Calculated properties

We ran DFT (PBEsol) on Pt$_3$Pd$_5$ (#35) and found that its mean density of states in a window of roughly ±0.2 eV centred on E$_F$ is 1.955 states/eV per atom.

We ran DFT (PBEsol) on HfW (#221) (+1.6% biaxial strain parallel to (110)) and found that its mean density of states in a window of roughly ±0.2 eV centred on E$_F$ is 1.563 states/eV per atom, its mean Fermi speed is 5.001 10⁵ m/s, its E$_{strained}$ − E$_{unstrained}$ is 7.743 meV atom⁻¹ and its direction-averaged in-plane stress σ$_{ip}$ (positive for tension) is 3.915 GPa.

We ran PBE+D3(BJ) on BaGe (#63) (uniaxial strain ∥ [100]: -2%) and found that its mean density of states in a window of roughly ±0.2 eV centred on E$_F$ is 0.339 states/eV per atom and its mean Fermi speed is 4.044 10⁵ m/s.

We ran RPBE on ordered Hf$_{0.4}$Ti$_{0.6}$N (#166) (+2% biaxial strain parallel to (0001)) and found that its mean density of states in a window of roughly ±0.2 eV centred on E$_F$ is 0.398 states/eV per atom.

When VRuSi (F-43m) is calculated with DFT (PBEsol), the mean density of states in a window of roughly ±0.2 eV centred on E$_F$ is 1.607 states/eV per atom, the mean Fermi speed is 2.240 10⁵ m/s, the Hill shear modulus is 38.15 GPa, the E$_{Hill}$ is 107.5 GPa, the C11 is 235.7 GPa and the C12 is 177.6 GPa.

When MnFe (#129) ((001)-plane biaxial strain: +1.5%, cell clamped out of plane) is calculated with DFT-LDA, the mean density of states in a window of roughly ±0.2 eV centred on E$_F$ is 1.477 states/eV per atom, the mean Fermi speed is 1.794 10⁵ m/s, the degree of spin polarisation around E$_F$ is 46.29 % and the highest spin magnetic moment among all atomic sites is 2.120 Bohr magnetons.

We ran DFT (PBE) on IrTe$_2$ (#164) (uniaxial strain ∥ [11$\bar{2}$0]: +1.5%) and found that its mean density of states in a window of roughly ±0.2 eV centred on E$_F$ is 0.588 states/eV per atom and its mean Fermi speed is 5.740 10⁵ m/s.

When Cd$_3$B$_2$Pb$_3$C$_2$ (#187) (under 12 GPa pressure) is calculated with SCAN, the mean density of states in a window of roughly ±0.2 eV centred on E$_F$ is 0.311 states/eV per atom.

When ψ-Au$_3$In$_2$ is calculated with DFT (PBEsol), the mean density of states in a window of roughly ±0.2 eV centred on E$_F$ is 0.288 states/eV per atom.

We ran DFT (PBE) on Nb$_3$Sn (#221) (under 3 GPa pressure) and found that its mean density of states in a window of roughly ±0.2 eV centred on E$_F$ is 1.015 states/eV per atom and its mean Fermi speed is 3.035 10⁵ m/s.

When TaN (#186) is calculated with DFT (PBE), the mean density of states in a window of roughly ±0.2 eV centred on E$_F$ is 0.207 states/eV per atom and the mean Fermi speed is 2.958 10⁵ m/s.

We ran DFT (PBE) on Pt3Zn3SnSb (Pmm2) (+1.5% biaxial strain in the (100) plane, other dimensions held) and found that its mean density of states in a window of roughly ±0.2 eV centred on E$_F$ is 0.309 states/eV per atom, its E$_{strained}$ − E$_{unstrained}$ is 5.344 meV atom⁻¹ and its direction-averaged in-plane stress σ$_{ip}$ (positive for tension) is 3.206 GPa.